Task: estimate the r²SCAN on r²SCAN+rVV10 geometries result for a Cl atom (in Cl3Ti; bonded to Ti) of the adsorbed product of the step TiCl4 → TiCl3* + Cl* on Mo(110) with one threefold-site O atom per two top-layer Mo atoms (2×1 periodicity) (coverage 0.89 per nm²) (remark: the product may have lower forms).
Answer: ground-state q_Bader(Cl) -0.55 e, net Bader charge of the core-ionized chlorine atom, core-hole charge included 0.04 e and Bader electrons gained by the adsorbate upon core-hole creation (overestimates the charge transfer) 0.73